DFT results

## nitrogen incorporated in place of oxygen in an amorphous Ga-Zn-O network (Ga-to-Zn ratio of 1 to 2), at E$_{F}$ = E$_{CBM}$, against ½N$_{2}$ and ½O$_{2}$
DD-PBE0 results
remark: a learned potential made the glass; not checked against measurements, and a related check on crystals missed
root-mean-square deviation of the formation energy from its site average, charge +1: 0.49 eV
root-mean-square deviation of the formation energy from its site average, charge -1: 0.35 eV

## ZrC in Fm$\bar{3}$m, No. 225, vacancy-mediated Ta diffusion, on the Zr sublattice, in a pair with one Zr vacancy
DFT (r2SCAN) results
remark: this method missed its lab check; a lower path may be missing
activation energy for diffusion with a frozen-in vacancy concentration: 5.38 eV

## amorphous SiO2 with 4.1 OH per nm², band of the symmetric Si-O stretch of O bonded to two Si (mixed with the skeletal bend at Si bonded to C, Cl and two O; the higher in wavenumber of 2 such; 3 modes per cell) at the reacting site after the step O-H* + O-Si(nPr)Cl2* → (O)2Si(nPr)Cl* + HCl (earlier: Si(nPr)Cl3 binds at O-H and loses Cl as HCl), 1.5 nm² cell
DFT-PBEsol results
remark: such values missed their lab check in r2SCAN+rVV10; one small patch, and a learned potential made the glass; the product may have lower forms; less sure, as it couples to atoms that were held
intensity-weighted mean harmonic frequency: 776 cm-1

## a-In-Zn-O (cation ratio In:Zn = 2:1), O atom (bonded to 2 In and 2 Zn; 3.91 Å from the defect) at an O vacancy holding two H (charge +2; as one H on metal and a hydroxyl; the missing O was bonded to 4 In; nearest metals In at 2.1 Å, In at 2.3 Å, In at 2.3 Å, In at 2.7 Å and Zn at 3.7 Å)
LAK on r2SCAN geometries results
remark: such values missed their lab check; a learned potential made the glass
¹⁷O QCC (C_Q): 2.19 MHz

## 2×1-reconstructed clean Ge(001), reaction SnCl2(g) → SnCl2* (addition to dangling bonds; the Sn atom bridges the two sites) at neighbouring atoms of two dimers in one row (bare Ge and bare Ge), surface supercell of 2.56 nm²
RPBE//r2SCAN+rVV10 results
remark: not checked against measurements; one of the step's bonds has already formed
adsorption energy before reaction, E(adsorbed) − E(separated): -1.04 eV

## rocksalt MgO/ZnO (110) superlattice, 3 and 1 cation planes in turn, stress-free, space group Pmmm, pseudocubic axes a ≤ b, single domain at 0 K and fixed strain
DFT-PBEsol results
remark: not checked against measurements; r2SCAN+rVV10 misses the rise in permittivity seen in real (Be,Mg)O films
mean static dielectric constant ε$_{0}$: 12.9
static dielectric constant perpendicular to the layers: 12.3
static relative permittivity along the a axis: 13.0
static permittivity in the b direction: 13.0
static dielectric tensor component ε$_{cc}$: 12.7

## SiHN(CH$_{3}$)$_{2}$* → SiN(CH$_{3}$)$_{2}$* + H* on the Sc/Si-terminated ScSi(010) surface (lattice constants c < a < b)
harmonic transition-state theory on RPBE//rev-vdW-DF2 results
log10(k$_{f}$/s⁻¹) at 200 °C: 9.1
log10(k$_{f}$/s⁻¹) at 300 °C: 9.9
log10(k$_{f}$/s⁻¹) at 400 °C: 10.4
log10 of the reverse rate constant in s⁻¹ at 300 °C, per site at unit coverages: 7.4

## RhAl in Pm$\bar{3}$m, No. 221, Mo$_\text{Al}$, chemical potentials bounded by the elemental phases or spontaneous vacancy formation, competing compounds not considered
RPBE on r2SCAN geometries results
remark: not checked against measurements
solution energy of Mo under Rh-rich conditions, relative to bulk Mo: 1.54 eV
solution energy of Mo under Al-rich conditions, relative to bulk Mo: 3.12 eV